DFT results

Within PBEsol ΔSCF on r²SCAN+rVV10 geometries, an O atom (in C6H18HfN3O3; bonded to C, O and Hf) of the adsorbed product of the step O-Hf(NMe2)3* + O3 → O-Hf(NMe2)2(NMeCH2-OOOH)* (earlier: Hf(NMe2)4 binds at O-H and loses NMe2 as HNMe2) on hydroxylated monoclinic HfO2(-111), with 2.3 terminal OH and 2.3 bridging OH per nm² (coverage 0.76 per nm²) (remark: its lab check passed, but had no case like this; the product may have lower forms; less sure, as electrons probably drifted into a level that the hole pulls down) is found to have a core-level O 1s binding energy (from the vacuum level of the adsorbate-free surface, calibrated to one measured line) of 538.35 eV and a core-level O 1s binding-energy shift (relative to the substrate's own line) of 3.00 eV.
Within r²SCAN ΔSCF on r²SCAN+rVV10 geometries, a surface O atom (bonded to Si, and to Hf of the adsorbate; 0.3 Å below the adsorbate-free surface's top heavy atom) beside the adsorbed product of the step Hf-O-H* + SiH3(NiPr2) → Hf-O-SiH3* + HNiPr2 (earlier: HfCl4 binds at O-H and loses Cl as HCl, then H2O replaces the grafted group's Cl with OH, releasing HCl (three times)) on α-cristobalite SiO2(101) with 4.9 single silanols per nm² (coverage 0.61 per nm²) (remark: its lab check passed, but had no case like this; the product may have lower forms) is found to have a core-level O 1s binding energy (from the vacuum level of the adsorbate-free surface, calibrated to one measured line) of 537.18 eV, a core-level O 1s binding-energy shift (relative to the substrate's own line) of -0.79 eV, an initial-state part of the O 1s shift (relative to the substrate's own line) of -0.27 eV and a final-state (screening) part of the O 1s shift (relative to the substrate's own line) of -0.52 eV.